Computed values

## AgSe3SrY (Cmcm)
r2SCAN+rVV10 results
remark: doubtful: it includes the strain energy of another functional's geometry
heat of formation: -1.76 eV atom⁻¹

## Cl4CsK2Rb (P2/m)
SCAN+rVV10 results
atomic volume: 34.0 Å³ per atom

## ScNbF8 (Amm2)
HSE06+D3 results
ρ_calc: 3.977 g/cm^3
mean nearest-neighbour distance: 1.944 Å
unit-cell edge length a: 6.961 Å
b: 6.240 Å
c: 5.573 Å
average nearest-neighbor distance at the 6-coordinate Sc site: 2.078 Å

## Be3Se4Te2Zn3 (P3m1)
PBEsol results
atomic volume: 21.4 Å³ per atom

## MgMn2Hg2Te5 (Cm)
HSE06 results
maximum spin magnetic moment on a single atom: 4.507 μ_B

## AsCu3Te4 (Pmn2_1), (001)-plane biaxial strain: -1.5%
r2SCAN results
atomic volume: 25.9 Å³ per atom

## HgMgSe5Zn3 (Imm2)
r2SCAN results
atomic volume: 24.7 Å³ per atom

## AlIrLi2 (I4/mmm)
LDA results
remark: doubtful
mean density of states in a window of roughly ±0.2 eV centred on E_F: 0.418 states/eV per atom
⟨v_F⟩: 6.292 10⁵ m/s

## CoNi7 (R-3m), cell parameters taken from Fe7Co
AM05 results
mean density of states in a window of roughly ±0.2 eV centred on E_F: 1.683 states/eV per atom
DOS spin polarization near E_F: -73.35 %
maximum spin magnetic moment on a single atom: 1.875 μ_B

## Sc2Al3InN6 (P1)
PET-OMAD-S (machine-learned potential) results
heat of formation: -1.26 eV atom⁻¹

## Co2Fe8Pt (C2/m)
MACE-MPA-0 (machine-learned potential) results
remark: without LO-TO splitting
highest optical phonon frequency at Γ: 266 cm-1

## Y5Se4S (I4/mmm)
HSE06 results
mean density of states in a window of roughly ±0.2 eV centred on E_F: 0.413 states/eV per atom

## Pt3V2 (Immm), (100)-plane biaxial strain: -3%
r2SCAN results
calculated E_g: 0.00 eV

## BiO6Sr3 (R-3)
r2SCAN results
remark: doubtful: the average over energy may be far from the value at the Fermi level itself, and can even change the other way
mean density of states in a window of roughly ±0.2 eV centred on E_F: 1.199 states/eV per atom

## NbSe7Sn3Te (P3m1)
HSE06+D3(BJ) results
calculated E_g: 0.00 eV

## Ag2In2S5Zn (Cm)
PBEsol results
atomic volume: 22.8 Å³ per atom

## Cs2CdPbO4 (P1)
PBEsol+D3(BJ) results
calculated E_g: 0.69 eV

## Ag3La3Sb4 (I-43d)
PET-OMat-S (machine-learned potential) results
lowest optical phonon frequency at Γ (imaginary shown as negative): 57.13 cm-1

## Br4OOsRb (C2/m), cell parameters taken from KOsOBr4
rev-vdW-DF2 results
remark: doubtful: the average over energy may be far from the value at the Fermi level itself, and can even change the other way
mean density of states in a window of roughly ±0.2 eV centred on E_F: 0.933 states/eV per atom

## InNiPdSn (P4mm), -3.6% uniaxial deformation along [001]
SCAN results
mean density of states in a window of roughly ±0.2 eV centred on E_F: 0.369 states/eV per atom
⟨v_F⟩: 6.741 10⁵ m/s

## AgNiPd6 (P4/mmm), +1% uniaxial deformation along [001], cell otherwise fixed
vdW-DF2 results
remark: doubtful
magnetic moment: 0.16 μB per atom

## AgCl4K2Rb (P2/m)
r2SCAN results
m_e*: 0.47 m_0

## CeCoSi (P4/nmm), +0.75% uniaxial deformation along [001]
PBEsol results
atomic volume: 17.4 Å³ per atom

## HfN2Ti (R-3m), under 6 GPa
optB88-vdW results
mean density of states in a window of roughly ±0.2 eV centred on E_F: 0.397 states/eV per atom
⟨v_F⟩: 6.303 10⁵ m/s